First-principles data

ScAlTe3 (P21/m, monoclinic) by DFT-PBEsol => CBM effective mass 0.74 m_e
LiSrAs (P4/nmm, tetragonal) by GAM => lowest q = 0 optical phonon frequency ν_opt (minus sign if imaginary) 81.38 cm^-1
GaBiS2 (P2/c, monoclinic), in the AlBiS2 lattice by DFT-HSE06 => calculated VBM–CBM gap 0.0 eV
Mg3InGaO6 (R3m, rhombohedral) by SOGGA => calculated VBM–CBM gap 2.2 eV
C15 TaV2 (Fd-3m, cubic) by RPA@r²SCAN => formation energy -0.1 eV atom⁻¹
BiSbS2F2 (Pmn21, orthorhombic) by DD-r²SCANH => calculated smallest valence-to-conduction band gap at the same k-point 2.737 eV
Hf5Zr3O4 (Cm) by DFT (LDA) (remark: doubtful: it includes the strain energy of another functional's geometry) => formation energy -2.1 eV atom⁻¹
ZrZn2 (P63/mmc) by DFT-PBEsol => ρλ product along [001] 29.11 10⁻¹⁶ Ω m²